formula; method; remark; standard deviation over sites of the filled Kohn-Sham defect level (charge -1, as a hydroxyl beside two trapped electrons) [eV]
interstitial H in amorphous InGaZnO4 of low density (5.53 g/cm³); r2SCAN; "a learned potential made the glass; not checked against measurements; leaves out levels buried in the valence band; some of its traps are shallow in r2SCAN, and may ionise in a larger cell"; 0.31